{"formula": "PuBr3-type NdBr3", "case": "2D form, 1 layer", "xc": "LDA", "largest single-site spin moment (m_max) [μ_B]": 3.389}
{"formula": "In2Pd7Ba3", "case": "(100)-oriented slab, about 14 Å thick (on the ordered crystal's own axes), with Mg for the outermost In", "xc": "GGA-PBEsol", "remark": "doubtful: a label or description may not fit the structure that was computed", "vacuum work function [eV]": 3.27}